Calculated properties

PBEsol run on MoCs₂F₅ (P4/mmm), ε_biax = -1.5% in the (001) plane (remark: not the ground state) finished: lowest optical phonon at the zone centre (negative if imaginary) = 45.70 cm⁻¹
r2SCAN run on SrCaTi2SnO8 (Cm) finished: lowest optical phonon at the zone centre (negative if imaginary) = 33.70 cm⁻¹
HSE06 run on SnInNi (I4/mmm) finished: lowest optical phonon at the zone centre (negative if imaginary) = 65.37 cm⁻¹
PBEsol run on SbSeO (I4/mmm), using the BiSeO cell parameters finished: lowest optical phonon at the zone centre (negative if imaginary) = -113.4 cm⁻¹
PET-OMAD-S (machine-learned potential) run on Mo₂TaHf (P4/mmm) finished: lowest optical phonon at the zone centre (negative if imaginary) = 86.84 cm⁻¹
r2SCAN+D3(BJ)-ATM run on α′-gallium(III) sulfide (Cc), pressurized to 8 GPa finished: lowest optical phonon at the zone centre (negative if imaginary) = 70.46 cm⁻¹, mean electronic relative permittivity = 6.169, long-wavelength refractive index (mean over directions) = 2.484; vs expt.: Ga2S3 (γ, F-43m) at ambient pressure: electronic permittivity 5.8 (298 K, infrared reflectivity)
r2SCAN run on Ag₃SO₄F (P4̄3m) finished: lowest optical phonon at the zone centre (negative if imaginary) = 28.58 cm⁻¹
HSE06 run on BiAgMg (P6₃mc) finished: lowest optical phonon at the zone centre (negative if imaginary) = 34.73 cm⁻¹